Calculated properties

Crystal; Space group; System; Functional; Result
RuRhPtAl3; Amm2, no. 38; +3% biaxial strain in the (001) plane; AM05; density of states within about 0.2 eV of the Fermi level 0.246 states/eV per atom
MgLa2Y; P4mm, no. 99; -; PBEsol; "density of states within about 0.2 eV of the Fermi level 1.253 states/eV per atom; mean Fermi velocity 2.853 10⁵ m/s"
NbAu; Pmma; on the lattice of NbPt; r2SCAN+SOC; density of states within about 0.2 eV of the Fermi level 0.650 states/eV per atom
AgCuSb; F-43m, no. 216; -3% biaxial strain in the (001) plane; LDA+SOC; "density of states within about 0.2 eV of the Fermi level 0.348 states/eV per atom; mean Fermi velocity 9.255 10⁵ m/s"